Calculated properties

Crystal; System; Theory; Remark; Result
wurtzite AlN with Zn on 8.33% of the cation sites and O on 8.33% of the anion sites; stress-free, one quasi-random Al44Zn4N44O4 cell, single domain; DFT (r2SCAN); the same calculation in r2SCAN+rVV10 missed its lab check; "piezoelectric charge coefficient (d33) 5.0 pm/V; piezoelectric charge coefficient (d31) -2.0 pm/V; piezoelectric charge coefficient (d15) -2.7 pm/V; d33,f piezo coefficient of a clamped thin film (c-axis direction) 3.80 pm/V"
wurtzite ZnS with Ca on 16.7% of the cation sites; stress-free, one quasi-random Zn40Ca8S48 cell, single domain; r²SCAN+rVV10; "not checked against measurements; uncertain, as one strain is very soft; functionals disagree widely"; piezoelectric charge coefficient (d33) 19.9 pm/V
polar o-phase of Hf₀.₅Zr₀.₅O₂ (Pca2_1) with Ge substituting 6.25% of the cations and 3.12% of the O sites left vacant without charge compensation; fully relaxed, one Hf₁₅Zr₁₅Ge₂O₆₂ special quasirandom structure (SQS), single-domain, x_1 along the long axis and x_3 along P, with P referenced to fluorite; DFT (r2SCAN); "not checked against measurements; functionals disagree widely"; "piezoelectric charge coefficient (d33) -2.5 pm/V; d33,f piezo coefficient of a clamped thin film (c-axis direction) -4.48 pm/V"
La–Al co-doped polar o-phase Hf₀.₅Zr₀.₅O₂ (Pca2_1) with La on 6.25% and Al on 6.25% of cation sites, compensated by vacancies on 3.12% of O sites; fully relaxed, one Hf₁₄Zr₁₄La₂Al₂O₆₂ special quasirandom structure (SQS), single-domain, x_1 along the long axis and x_3 along P, with P referenced to fluorite; r²SCAN+rVV10; "not checked against measurements; the polar phase is strongly distorted"; "piezoelectric charge coefficient (d33) -2.7 pm/V; piezoelectric charge coefficient (d31) 3.9 pm/V; piezoelectric charge coefficient (d32) -6.5 pm/V; piezoelectric charge coefficient (d15) -0.9 pm/V; piezoelectric charge coefficient (d24) 17.4 pm/V; d33,f piezo coefficient of a clamped thin film (c-axis direction) -3.98 pm/V"
wurtzite-type ZnO with magnesium substituted on 50% of the cation sites; zero external stress, random alloy modelled by one Zn₂₄Mg₂₄O₄₈ SQS, no domain walls; r²SCAN+rVV10; this method missed its lab check; "piezoelectric charge coefficient (d33) 17.7 pm/V; piezoelectric charge coefficient (d31) -7.8 pm/V; piezoelectric charge coefficient (d15) -9.9 pm/V; d33,f piezo coefficient of a clamped thin film (c-axis direction) 8.50 pm/V"
Pca2₁ ZrO₂ with Ga on 6.25% and Nb on 6.25% of the cation sites; fully relaxed, one Zr₂₈Ga₂Nb₂O₆₄ special quasirandom structure (SQS), single-domain, x_1 along the long axis and x_3 along P, with P referenced to fluorite; DFT (LDA); not checked against measurements; "piezoelectric charge coefficient (d33) -3.2 pm/V; piezoelectric charge coefficient (d31) -2.7 pm/V; piezoelectric charge coefficient (d32) -3.2 pm/V; piezoelectric charge coefficient (d15) -3.0 pm/V; piezoelectric charge coefficient (d24) 12.1 pm/V; d33,f piezo coefficient of a clamped thin film (c-axis direction) -5.11 pm/V"
polar orthorhombic (Pca21) Hf0.5Zr0.5O2 with Gd on 3.12% of the cation sites, Sc on 3.12% of the cation sites and compensating vacancies on 1.56% of the O sites; stress-free, one quasi-random Hf15Zr15GdScO63 cell, single domain, axis 1 the long one and 3 along the polarization as counted from fluorite; DFT (LDA); not checked against measurements; "piezoelectric charge coefficient (d33) -3.1 pm/V; piezoelectric charge coefficient (d31) 0.2 pm/V; piezoelectric charge coefficient (d32) -3.0 pm/V; piezoelectric charge coefficient (d15) -0.8 pm/V; piezoelectric charge coefficient (d24) 8.5 pm/V; d33,f piezo coefficient of a clamped thin film (c-axis direction) -4.03 pm/V"
Pca2₁ ZrO₂ with 6.25% Sn on the cation sites; fully relaxed, one Zr₃₀Sn₂O₆₄ special quasirandom structure (SQS), single-domain, x_1 along the long axis and x_3 along P, with P referenced to fluorite; r²SCAN+rVV10; not checked against measurements; "piezoelectric charge coefficient (d33) -3.4 pm/V; piezoelectric charge coefficient (d31) -5.3 pm/V; piezoelectric charge coefficient (d32) -2.9 pm/V; piezoelectric charge coefficient (d15) -4.4 pm/V; piezoelectric charge coefficient (d24) 7.0 pm/V; d33,f piezo coefficient of a clamped thin film (c-axis direction) -5.62 pm/V"